NaYSiS4 (P21)
functional: r²SCAN
root-mean-square displacement of sodium atoms along a at 298 K: 0.201 Å
u_rms(Na) along b at 298 K: 0.248 Å
u_rms,∥c(Na, 298 K): 0.155 Å
root-mean-square displacement of yttrium atoms along a at 298 K: 0.094 Å
u_rms(Y) along b at 298 K: 0.111 Å
u_rms,∥c(Y, 298 K): 0.110 Å

BeSiAsP (I212121)
functional: r²SCAN
root-mean-square displacement of arsenic atoms along a at 298 K: 0.072 Å
u_rms(As) along b at 298 K: 0.073 Å
u_rms,∥c(As, 298 K): 0.073 Å
root-mean-square displacement of phosphorus atoms along a at 298 K: 0.074 Å
u_rms(P) along b at 298 K: 0.074 Å
u_rms,∥c(P, 298 K): 0.074 Å

olivine-type LiScGeO4
functional: r²SCAN
root-mean-square displacement of lithium atoms along a at 298 K: 0.218 Å
u_rms(Li) along b at 298 K: 0.158 Å
u_rms,∥c(Li, 298 K): 0.123 Å
root-mean-square displacement of scandium atoms along a at 298 K: 0.066 Å
u_rms(Sc) along b at 298 K: 0.068 Å
u_rms,∥c(Sc, 298 K): 0.069 Å

DyRu2Ge2 (I4/mmm)
functional: r²SCAN
u_rms,∥c(Dy, 298 K): 0.099 Å
u_rms of Dy perpendicular to c at 298 K: 0.086 Å
u_rms,∥c(Ru, 298 K): 0.077 Å
u_rms of Ru perpendicular to c at 298 K: 0.061 Å
u_rms,∥c(Ge, 298 K): 0.073 Å
u_rms of Ge perpendicular to c at 298 K: 0.069 Å

YNiGe2 (Cmcm)
functional: r²SCAN
root-mean-square displacement of germanium atoms along a at 298 K: 0.094 Å
u_rms(Ge) along b at 298 K: 0.078 Å
u_rms,∥c(Ge, 298 K): 0.079 Å

CsEr2Ag3Te5 (Cmcm)
functional: r2SCAN+rVV10
root-mean-square displacement of erbium atoms along a at 298 K: 0.111 Å
u_rms(Er) along b at 298 K: 0.119 Å
u_rms,∥c(Er, 298 K): 0.109 Å
root-mean-square displacement of tellurium atoms along a at 298 K: 0.113 Å
u_rms(Te) along b at 298 K: 0.112 Å
u_rms,∥c(Te, 298 K): 0.111 Å

ZnMnGa4Se8 (C2)
functional: r2SCAN+rVV10
root-mean-square displacement of zinc atoms along a at 298 K: 0.113 Å
u_rms(Zn) along b at 298 K: 0.118 Å
u_rms,∥c(Zn, 298 K): 0.112 Å
root-mean-square displacement of manganese atoms along a at 298 K: 0.115 Å
u_rms(Mn) along b at 298 K: 0.124 Å
u_rms,∥c(Mn, 298 K): 0.113 Å

monoclinic Cu2SiS3 (Cc)
functional: r²SCAN
root-mean-square displacement of sulfur atoms along a at 298 K: 0.089 Å
u_rms(S) along b at 298 K: 0.088 Å
u_rms,∥c(S, 298 K): 0.089 Å

barium carbonate (BaCO3) (R3m)
functional: r²SCAN
u_rms,∥c(Ba, 298 K): 0.110 Å
u_rms of Ba perpendicular to c at 298 K: 0.090 Å
u_rms,∥c(C, 298 K): 0.110 Å
u_rms of C perpendicular to c at 298 K: 0.091 Å
u_rms,∥c(O, 298 K): 0.153 Å
u_rms of O perpendicular to c at 298 K: 0.104 Å

ZnMoN2 (P63/mmc)
functional: r²SCAN
u_rms,∥c(Zn, 298 K): 0.071 Å
u_rms of Zn perpendicular to c at 298 K: 0.081 Å
u_rms,∥c(Mo, 298 K): 0.047 Å
u_rms of Mo perpendicular to c at 298 K: 0.042 Å
u_rms,∥c(N, 298 K): 0.060 Å
u_rms of N perpendicular to c at 298 K: 0.063 Å

alpha″-Fe8N
functional: r²SCAN
u_rms,∥c(Fe, 298 K): 0.069 Å
u_rms of Fe perpendicular to c at 298 K: 0.063 Å
u_rms,∥c(N, 298 K): 0.062 Å
u_rms of N perpendicular to c at 298 K: 0.069 Å

Ag2O3 (Fdd2)
functional: r²SCAN
root-mean-square displacement of silver atoms along a at 298 K: 0.068 Å
u_rms(Ag) along b at 298 K: 0.066 Å
u_rms,∥c(Ag, 298 K): 0.084 Å
root-mean-square displacement of oxygen atoms along a at 298 K: 0.084 Å
u_rms(O) along b at 298 K: 0.087 Å
u_rms,∥c(O, 298 K): 0.094 Å

koechlinite (Bi2MoO6)
functional: r²SCAN
root-mean-square displacement of bismuth atoms along a at 298 K: 0.084 Å
u_rms(Bi) along b at 298 K: 0.085 Å
u_rms,∥c(Bi, 298 K): 0.090 Å
root-mean-square displacement of molybdenum atoms along a at 298 K: 0.071 Å
u_rms(Mo) along b at 298 K: 0.066 Å
u_rms,∥c(Mo, 298 K): 0.069 Å

YPaSe4 (C2/m)
functional: r2SCAN+rVV10
root-mean-square displacement of yttrium atoms along a at 298 K: 0.143 Å
u_rms(Y) along b at 298 K: 0.091 Å
u_rms,∥c(Y, 298 K): 0.090 Å
root-mean-square displacement of protactinium atoms along a at 298 K: 0.119 Å
u_rms(Pa) along b at 298 K: 0.076 Å
u_rms,∥c(Pa, 298 K): 0.086 Å

Ba5CrN5 (C2/m)
functional: r2SCAN+rVV10
root-mean-square displacement of barium atoms along a at 298 K: 0.096 Å
u_rms(Ba) along b at 298 K: 0.101 Å
u_rms,∥c(Ba, 298 K): 0.105 Å
root-mean-square displacement of chromium atoms along a at 298 K: 0.076 Å
u_rms(Cr) along b at 298 K: 0.075 Å
u_rms,∥c(Cr, 298 K): 0.098 Å

Ba2Gd(BO3)2Cl (P21/m)
functional: r²SCAN
root-mean-square displacement of boron atoms along a at 298 K: 0.081 Å
u_rms(B) along b at 298 K: 0.085 Å
u_rms,∥c(B, 298 K): 0.091 Å
root-mean-square displacement of oxygen atoms along a at 298 K: 0.100 Å
u_rms(O) along b at 298 K: 0.102 Å
u_rms,∥c(O, 298 K): 0.121 Å

Ba2Zn2AsPO (Cm)
functional: r²SCAN
root-mean-square displacement of barium atoms along a at 298 K: 0.096 Å
u_rms(Ba) along b at 298 K: 0.102 Å
u_rms,∥c(Ba, 298 K): 0.101 Å
root-mean-square displacement of zinc atoms along a at 298 K: 0.096 Å
u_rms(Zn) along b at 298 K: 0.093 Å
u_rms,∥c(Zn, 298 K): 0.110 Å

ZnMnTi2O6 (R3)
functional: r2SCAN+U
u_rms,∥c(Zn, 298 K): 0.089 Å
u_rms of Zn perpendicular to c at 298 K: 0.079 Å
u_rms,∥c(Mn, 298 K): 0.078 Å
u_rms of Mn perpendicular to c at 298 K: 0.075 Å
u_rms,∥c(Ti, 298 K): 0.069 Å
u_rms of Ti perpendicular to c at 298 K: 0.065 Å

Sc3As2 (Pnma)
functional: r²SCAN
root-mean-square displacement of scandium atoms along a at 298 K: 0.079 Å
u_rms(Sc) along b at 298 K: 0.082 Å
u_rms,∥c(Sc, 298 K): 0.078 Å
root-mean-square displacement of arsenic atoms along a at 298 K: 0.082 Å
u_rms(As) along b at 298 K: 0.071 Å
u_rms,∥c(As, 298 K): 0.077 Å

CuHg2GaS4 (I-4)
functional: r²SCAN
u_rms,∥c(Cu, 298 K): 0.130 Å
u_rms of Cu perpendicular to c at 298 K: 0.131 Å
u_rms,∥c(Hg, 298 K): 0.169 Å
u_rms of Hg perpendicular to c at 298 K: 0.147 Å
u_rms,∥c(Ga, 298 K): 0.100 Å
u_rms of Ga perpendicular to c at 298 K: 0.098 Å

ordered Ga0.25Al0.75N (Pm)
functional: r²SCAN
root-mean-square displacement of nitrogen atoms along a at 298 K: 0.060 Å
u_rms(N) along b at 298 K: 0.059 Å
u_rms,∥c(N, 298 K): 0.058 Å

Er2OS2 (P21/c)
functional: r²SCAN
root-mean-square displacement of sulfur atoms along a at 298 K: 0.083 Å
u_rms(S) along b at 298 K: 0.080 Å
u_rms,∥c(S, 298 K): 0.084 Å

MgScO(BO3) (Pnma)
functional: r²SCAN
root-mean-square displacement of magnesium atoms along a at 298 K: 0.071 Å
u_rms(Mg) along b at 298 K: 0.079 Å
u_rms,∥c(Mg, 298 K): 0.074 Å
root-mean-square displacement of scandium atoms along a at 298 K: 0.066 Å
u_rms(Sc) along b at 298 K: 0.062 Å
u_rms,∥c(Sc, 298 K): 0.077 Å

laurionite-type lead hydroxyiodide
functional: r²SCAN
root-mean-square displacement of hydrogen atoms along a at 298 K: 0.220 Å
u_rms(H) along b at 298 K: 0.237 Å
u_rms,∥c(H, 298 K): 0.197 Å
root-mean-square displacement of iodine atoms along a at 298 K: 0.149 Å
u_rms(I) along b at 298 K: 0.141 Å
u_rms,∥c(I, 298 K): 0.148 Å

BaMg2P2 (P-3m1)
functional: r2SCAN+rVV10
u_rms,∥c(Ba, 298 K): 0.092 Å
u_rms of Ba perpendicular to c at 298 K: 0.091 Å
u_rms,∥c(Mg, 298 K): 0.089 Å
u_rms of Mg perpendicular to c at 298 K: 0.096 Å
u_rms,∥c(P, 298 K): 0.084 Å
u_rms of P perpendicular to c at 298 K: 0.085 Å

MnFe7 (I4/mmm)
functional: r²SCAN
u_rms,∥c(Mn, 298 K): 0.074 Å
u_rms of Mn perpendicular to c at 298 K: 0.080 Å
u_rms,∥c(Fe, 298 K): 0.073 Å
u_rms of Fe perpendicular to c at 298 K: 0.072 Å

Ba2Ti4O9F2 (C2/m)
functional: r²SCAN
root-mean-square displacement of barium atoms along a at 298 K: 0.088 Å
u_rms(Ba) along b at 298 K: 0.070 Å
u_rms,∥c(Ba, 298 K): 0.091 Å
root-mean-square displacement of titanium atoms along a at 298 K: 0.066 Å
u_rms(Ti) along b at 298 K: 0.071 Å
u_rms,∥c(Ti, 298 K): 0.067 Å

NdCrOSe2 (C2/m)
functional: r²SCAN
root-mean-square displacement of oxygen atoms along a at 298 K: 0.073 Å
u_rms(O) along b at 298 K: 0.078 Å
u_rms,∥c(O, 298 K): 0.081 Å
root-mean-square displacement of selenium atoms along a at 298 K: 0.079 Å
u_rms(Se) along b at 298 K: 0.073 Å
u_rms,∥c(Se, 298 K): 0.075 Å

paralstonite barium calcium carbonate
functional: r²SCAN
u_rms,∥c(O, 298 K): 0.130 Å
u_rms of O perpendicular to c at 298 K: 0.104 Å

BaSrMgP2 (Cmc21)
functional: r2SCAN+rVV10
root-mean-square displacement of barium atoms along a at 298 K: 0.101 Å
u_rms(Ba) along b at 298 K: 0.100 Å
u_rms,∥c(Ba, 298 K): 0.124 Å
root-mean-square displacement of strontium atoms along a at 298 K: 0.093 Å
u_rms(Sr) along b at 298 K: 0.109 Å
u_rms,∥c(Sr, 298 K): 0.089 Å

FeIr2 (Cmcm)
functional: r²SCAN
root-mean-square displacement of iron atoms along a at 298 K: 0.062 Å
u_rms(Fe) along b at 298 K: 0.064 Å
u_rms,∥c(Fe, 298 K): 0.066 Å
root-mean-square displacement of iridium atoms along a at 298 K: 0.058 Å
u_rms(Ir) along b at 298 K: 0.055 Å
u_rms,∥c(Ir, 298 K): 0.054 Å

monoclinic cesium bisulfate
functional: r²SCAN
root-mean-square displacement of cesium atoms along a at 298 K: 0.152 Å
u_rms(Cs) along b at 298 K: 0.169 Å
u_rms,∥c(Cs, 298 K): 0.167 Å
root-mean-square displacement of hydrogen atoms along a at 298 K: 0.190 Å
u_rms(H) along b at 298 K: 0.210 Å
u_rms,∥c(H, 298 K): 0.192 Å